Calculated properties

Within one-shot HSE06 on r2SCAN+rVV10 orbitals and geometries, a slab model of the tetragonal Hf$_{0.5}$Zr$_{0.5}$O$_2$ (101) surface (P42/nmc, free-standing, 6 cation layers) (indexed on the 3.6 × 3.6 × 5.2 Å cell, Hf and Zr in alternate planes, clean, 2 Ga-for-Hf substitution and 1 O vacancy per surface cell of 45 Å², dopants in the middle layers) (remark: not checked against measurements; the doped film is only metastable) is found to have a solution energy (taking up β-Ga2O3 and giving off monoclinic HfO2) of 0.824 eV per Ga.

Within PBEsol on r2SCAN+rVV10 geometries, I41/amd TiO$_2$ (anatase) as a freestanding (101) slab 6 cation layers thick (Ga-doped on Ti sites in a 2×1 cell, 2 Ga and 1 O vacancy per 39 Å² cell, bare, dopants in the outermost cation layer) (remark: not checked against measurements) is found to have a solution energy (taking up β-Ga2O3 and giving off rutile TiO2) of 0.609 eV per Ga and a change on doping in the vacuum-level step (face near the dopants minus far face) of -0.43 eV.

Within PBEsol on r2SCAN+rVV10 geometries, an m-ZrO$_2$ (001) slab in vacuum (P21/c, 6 cation layers) (2×1 cell, bare, 2 Ga on Zr sites and 1 O vacancy per 54 Å² cell, dopants in the middle layers) (remark: not checked against measurements; the doped film is only metastable) is found to have a solution energy (taking up β-Ga2O3 and giving off monoclinic ZrO2) of 0.884 eV per Ga and a magnitude of the change on doping in the vacuum-level step of 0.05 eV.